First-principles data

We ran CCSD(T)//ωB97X-D3(BJ) on the gas-phase dissociative ionization e⁻ + AlH3(OMe2) → AlH3⁺ + Me2O + 2 e⁻ (remark: not checked against measurements) and found that its thermochemical threshold energy at 0 K is 11.46 eV.
When an In atom (bonded to 6 O; 3.67 Å from the defect) at an O vacancy (charge +2; the missing O was bonded to 3 In and 1 Zn; nearest metals In at 2.4 Å, In at 2.5 Å, In at 2.6 Å, Zn at 2.8 Å and In at 3.5 Å) in amorphous In-Ga-Zn oxide (In:Ga:Zn = 3:1:2) is calculated with r2SCAN (remark: such values missed their lab check, which had only other elements; a learned potential made the glass), the quadrupole coupling C_Q of ¹¹⁵In is -104 MHz and the field-gradient asymmetry η is 0.80.
We ran optB88-vdW//rev-vdW-DF2 on the dissociation of adsorbed NH into adsorbed H and N on Ru(10-15) (remark: the same calculation in rev-vdW-DF2 missed its lab check) and found that its activation barrier from the adsorbed reactant is 1.06 eV.
We ran PBE0-D3(BJ)//ωB97X-D3(BJ) on the product complex (PC) for the silylation HfCl4(g) + SiH2Cl2(g) → Hf(SiHCl2)Cl3(g) + HCl(g) (multiplicity = 1) (remark: not checked against measurements) and found that its enthalpy at 298 K relative to the separated reactants is 152.4 kJ/mol.
We ran r²SCAN-D4/SMD//B3LYP-D4 with no outer waters and a literature proton hydration energy on the reaction of [Hf(OH)6]²⁻ with Cl⁻ and H⁺ in water to give [HfCl(OH)5]²⁻ and H2O (remark: not checked against measurements, and ωB97M-V/SMD's mean absolute error on binding constants is 8.1 log units) and found that its log10 of the equilibrium constant at 25 °C is 15.5.
We ran r2SCAN on orthorhombic PdSi (remark: not checked against measurements) and found that its electron-phonon coupling constant λ is 0.368, its transport electron-phonon coupling constant λ_tr (along a) is 0.423, its transport electron-phonon coupling constant λ_tr (along b) is 0.444, its transport electron-phonon coupling constant λ_tr (along c) is 0.362 and its logarithmic average phonon energy ω_log is 16.9 meV.
When the reaction AlH2* + F* → AlH2F(g) at the added Al atom (originally bonded to 5 F) on α-AlF3(01-12) with one extra AlF3 formula unit (surface area of 1.92 nm² per cell) is calculated with ωB97M-V//r²SCAN+rVV10 (remark: not checked against measurements; a state may be metastable), the desorption energy of the etch product is 2.71 eV.
We ran CCSD(T)//ωB97X-D3(BJ) on TaF3(NH2) → TaF2(NH2) + F (gas phase) (remark: not checked against measurements) and found that its bond dissociation energy at 0 K is 5.67 eV.
We ran r²SCAN+rVV10 on the etch step (*Si)2(*SiH)SiF + HF(g) → (*Si)2SiF2 + *SiH2 (HF breaking the Si-Si dimer bond; doped with P; P in place of a subsurface Si, two bonds from the site) on hydrogen-passivated Si(100)-2×1 surface with one hydrogen atom on each dimer atom (simulation cell of 1.18 nm²) (remark: a state is metallic, and so sensitive to the k-mesh; for very heavy doping, and the dopant's effect is uncertain by about 0.1 eV) and found that its length of the new Si-F bond in the product is 1.60 Å and its length of the new Si-H bond in the product is 1.48 Å.
When the gas-phase reaction Hf(N(CH3)2)4 → HfH(N(CH3)2)3 + CH3NCH2 is calculated with r²SCAN+rVV10//PBE0-D3(BJ) (remark: not checked against measurements), the reaction enthalpy at 298 K is 194.2 kJ/mol.
We ran HSE06 on Re on Mo's site beside an adatom of H in free-standing monolayer 2H-MoTe2 (remark: the same atoms are lower as another defect; not checked against measurements) and found that its binding energy (positive if they attract) (between neutral defects) is 0.31 eV.
When gaseous GaMeBr2⁺ (doublet, cation of: dibromo(methyl)gallium) is calculated with ωB97X-D3(BJ), the Hirshfeld charge on the Ga atom is 0.62 e, the Hirshfeld charge on the methyl ligand is 0.08 e, the Hirshfeld charge on each Br atom is 0.15 e, the Hirshfeld spin population on the Ga atom is 0.01, the Hirshfeld spin population on the methyl ligand is 0.00 and the Hirshfeld spin population on each Br atom is 0.50.
We ran rev-vdW-DF2 on pseudomorphic Nb on bare TiN(100) (remark: the same calculation in r2SCAN+rVV10 missed its lab check on wetting) and found that its energy per atom to add monolayer 1 from the unstrained bulk metal (negative if it wets) is 0.69 eV, its energy per atom to add monolayer 2 from the unstrained bulk metal is 0.18 eV, its energy per atom to add monolayer 3 from the unstrained bulk metal is 0.22 eV and its change in surface energy from the first monolayer, against the bulk metal is 1.25 J/m².
When the attack of H3PO4(aq) that breaks the Si–N bond of Si(NH2)(OH)2-NH2 (a cluster representing silicon nitride) (3 extra explicit H2O, [etchant] = 1 M, associative pathway) is calculated with ωB97M-V/SMD//B3LYP-D4 (remark: this method missed its lab check), the electronic energy of the product complex relative to the separated reactants is -189.8 kJ/mol.
We ran r²SCAN with half a core hole on an O atom (neighbours In at 2.12 Å (which has 6 O), Zn at 2.14 Å (5 O), In at 2.16 Å (5 O), Zn at 2.17 Å (5 O)) in amorphous In-Ga-Zn oxide (In:Ga:Zn = 1:1:2) (defect-free, quenched sample 2, 1 eV broadening, energy scale calibrated to ZnO's measured peak) (remark: not checked against measurements; a learned potential made the glass) and found that its peak cross-section of the O K-edge absorption (1st of 2 peaks) is 1.07 Mb and its peak cross-section of the O K-edge absorption (2nd of 2 peaks) is 0.41 Mb.
We ran r²SCAN-D4/SMD//B3LYP-D4 on the wet-etch step in which aqueous NH2OH, reacting through its O, breaks the Ga-O bond of Ga(OH)2(H2O)-OGa(OH)2(H2O) (cluster model for Ga2O3) (pathway other than the lowest located, new ligand first coordinates at the metal center, 3 additional waters treated explicitly, 1 molar etchant) (remark: this method missed its lab check; the metal has fewer neighbors than in many solids, so may react far more easily than its film; the metal may hold too few waters; ωB97M-V's barriers on metals are below measured ones; forms with a further bridge, which can be much lower, were left out) and found that its Gibbs energy barrier at 25 °C (largest rise from the reactants or any minimum reached first) is 39.5 kJ/mol.
We ran DD-PBE0 on HSE06 geometries on As on Al's site in alpha-Al2O3 (space group R-3c) (charge -1, spin 1/2, about C3 symmetry, nucleus: As with 3 O at 1.98 Å, part of the defect and with the most spin) and found that its quadrupole coupling eQVzz/h of ⁷⁵As is -392 MHz and its net spin on the atom (in its Voronoi cell) is 0.655 electrons.
When a free-standing (110) film of 8 cation layers cut from polar orthorhombic (Pca21) Hf0.5Zr0.5O2 (polar axis c, Hf and Zr in alternate planes, with 1 HF taken up on each face per 37 Å² cell) is calculated with r²SCAN+rVV10 (remark: not checked against measurements), the surface energy (mean of both faces, relative to the crystal and free HF at 0 K) is 0.7 J/m2, the energy relative to the bulk monoclinic (P21/c) phase and free HF at 0 K is 244.6 meV per cation, the energy of the crystal that it was cut from relative to the bulk monoclinic (P21/c) phase is 39.3 meV per cation and the energy change from the bare film (per HF taken up, negative if favorable) is -2.868 eV.
We ran optB88-vdW//rev-vdW-DF2 on O transfer from adsorbed cyclo[CH(O)CH2CH2CHCHCH2CH2CH] to the Ir(211) surface to form adsorbed cod (cod: 1,5-cyclooctadiene) (remark: not checked against measurements) and found that its reaction energy (each species adsorbed separately) is -0.93 eV.
We ran r²SCAN with HSE06 band edges on Ag at the Si position in sinoite (Si2ON2) (best-case growth conditions for incorporation, μ_Ag = 0 eV and μ_Si = -1.69 eV with the elemental standard states as zero) (remark: not converged with the cell's size; not checked against measurements) and found that its formation energy with Fermi level at valence band top (charge +1) is 8.63 eV, its formation energy with Fermi level at valence band top (charge 0) is 9.20 eV, its formation energy with Fermi level at valence band top (charge -1) is 10.97 eV, its formation energy with Fermi level at valence band top (charge -2) is 14.01 eV and its formation energy with Fermi level in mid gap is 7.40 eV.
When an O atom (bonded to 3 Ga at 1.88 to 1.90 Å) in amorphous indium gallium zinc oxide with an atomic ratio of In:Ga:Zn = 1:2:1 (defect-free, melt-quenched sample 4) is calculated with HSE06 on r²SCAN geometries (remark: such values missed their lab check; a learned potential made the glass), the quadrupole coupling C_Q of ¹⁷O is 4.70 MHz.
When a periodically ordered alloy containing 1 Be_Ga per 8 Ga lattice sites in GaN (space group P63mc) (wurtzite-type, uncharged Ga7BeN8 cell in space group P3m1, [0001] tensile loading with all other stresses relaxed to zero) is calculated with r2SCAN, the volume change (at 1% tensile strain) is 0.6 %, the volume change (at 2.5% tensile strain) is 1.5 %, the volume change (at 5% tensile strain) is 3.0 %, the volume change (at 7.5% tensile strain) is 4.8 %, the volume change (at 8.8% tensile strain) is 5.7 % and the volume change (at 9.4% tensile strain) is 6.2 %.
We ran DD-PBE0 on HSE06 geometries on Al on Ge's site in rutile GeO2 (space group P42/mnm) (charge 0, spin 1/2, about Cs symmetry, nucleus: O with 3 Ge at 1.87 to 1.93 Å, 2.65 Å from the atom with the most spin, mean of 2 alike) and found that its isotropic ¹⁷O hyperfine coupling a is -1.47 MHz, its axial ¹⁷O hyperfine coupling b (A∥ = a + 2b) is -3.89 MHz, its quadrupole coupling eQVzz/h of ¹⁷O is 7.57 MHz and its net spin on the atom (in its Voronoi cell) is 0.018 electrons.
We ran RPBE//rev-vdW-DF2 on CHCNCH on Al/Co-terminated CoAl(110) (remark: the same calculation in rev-vdW-DF2 missed its lab check) and found that its formation energy (against CH4(g), NH3(g) and H2(g)) is 5.35 eV.
When one Na atom on freestanding graphene with a single C vacancy surrounded by 3 substitutional N atoms in place of its rim atoms is calculated with rev-vdW-DF2 on r²SCAN+rVV10 geometries (remark: the same calculation in r2SCAN+rVV10 missed its lab check), the binding energy (at its deepest site, against the free atom, positive if bound) is 3.14 eV, the energy relative to the free atom (at the transition state for passing through) is 1.23 eV, the energy relative to an adatom on the pristine sheet (at its deepest site) is -2.43 eV and the energy relative to an adatom on the pristine sheet (at the transition state for passing through) is 1.94 eV.
When gaseous Bi(vinyl)3 (name: trivinylbismuth) is calculated with binary-encounter-Bethe (BEB) theory on Hartree-Fock orbitals with an ωB97M-V threshold (remark: not checked against measurements), the electron-impact ionization rate coefficient (Maxwellian electrons, kT = 2 eV) is 9.1e-16 m³/s, the electron-impact ionization rate coefficient (Maxwellian electrons, kT = 3 eV) is 6.1e-15 m³/s, the electron-impact ionization rate coefficient (Maxwellian electrons, kT = 5 eV) is 3.4e-14 m³/s and the electron-impact ionization rate coefficient (Maxwellian electrons, kT = 10 eV) is 1.5e-13 m³/s.
We ran PBEsol on Ca-substituted m-phase Hf0.5Zr0.5O2 (P21/c) with a Ca cation fraction of 3.12% and a compensating O-vacancy fraction of 1.56% (lattice-matched to the polar phase's (001) plane under +1% biaxial strain, own minimum-energy orientation, cation disorder from a single Zr16Hf15CaO63 SQS) (remark: not checked against measurements) and found that its energy relative to the polar Pca21 film is -47.8 meV per formula unit.
When Al segregated to the Σ11 (113)[1-10] symmetric tilt GB in face-centred cubic Cu (1.18 solute atoms/nm²) is calculated with r2SCAN (remark: this method missed its lab check), the segregation energy from its most stable site in bulk Cu (negative if bound) (most stable site) is -0.10 eV.
We ran ωB97M-V/C-PCM//B3LYP-D4 on the aqueous cleavage of the Si-O bond of SiH-O at a corner of the cage Si4O6, whose other corners bear H (a cluster model of hydrogen silsesquioxane) by water (extra explicit H2O: 3, medium: pure water, mechanism: associative) (remark: this method missed its lab check; the change with temperature is unreliable) and found that its log10 of the Eyring rate per bond in s⁻¹ (80 °C, in pure water) is 1.8 and its log10 of the Eyring rate per bond in s⁻¹ (160 °C, in pure water) is 2.3.
We ran r²SCAN+rVV10 on the etch step (*Ge)(*GeH)(*Si)Si(OH) + HF(g) → (*Ge)(*Si)SiF(OH) + *GeH2 (HF breaking the Si-Ge dimer bond) on Si0.5Ge0.5(100) with each Si–Ge dimer capped by OH at Si and H at Ge, alternating sides along the row (central Si, starting bonds to O/Si/Ge/Ge = 1.66/2.36/2.40/2.46 Å, dissociation of the 2.46 Å bond, 1.22 nm² per cell) (remark: one random arrangement of the alloy) and found that its Si-F distance at the transition state (a bond that the reaction forms) is 2.17 Å, its Ge-H distance at the transition state (a bond that the reaction forms) is 2.04 Å, its F-H distance at the transition state (a bond that the reaction breaks) is 1.02 Å, its Si-Ge distance at the transition state (a bond that the reaction breaks) is 3.16 Å and its lower bound on the transition state's imaginary frequency is 241 cm-1.
We ran ωB97X-D3(BJ) on gaseous SiH2(OH)⁺ (singlet, cation of: dihydrido(hydroxo)silicon) and found that its zero-point energy is 0.824 eV, its lowest harmonic wavenumber is 576 cm-1 and its highest harmonic wavenumber is 3836 cm-1.
When the (314) twin/matrix interface in β-Sn is calculated with r2SCAN (remark: not checked against measurements; r2SCAN puts another bulk phase lower; a lower structure may exist; may depend on the cell's size), the work of separation is 0.70 J/m².